Computed values

At the mBEEF level, Ni2GaSnAl in Cm, #8 shows a N(E) within ~0.4 eV of EF of 0.245 states/eV per atom. According to HSE06, VCoGe in Pnma, #62 (-2.4% (001) biaxial strain) (remark: doubtful: the average over energy may be far from the value at the Fermi level itself, and can even change the other way) has a N(E) within ~0.4 eV of EF of 0.318 states/eV per atom. According to MGGAC, Ti2SnPtSe8 in P2/m has a N(E) within ~0.4 eV of EF of 0.158 states/eV per atom. At the GFN1-xTB (tight binding) level, TiMo2TaS8 in P-6m2, #187 (+1.6% [1-100] uniaxial strain) (remark: doubtful: it relaxed to a cell whose proportions differ from the given one's by over 8%) shows a N(E) within ~0.4 eV of EF of 0.466 states/eV per atom, a strain energy per atom of 1.736 meV/atom and an axial stress under uniaxial loading (tensile positive) of 1.920 GPa.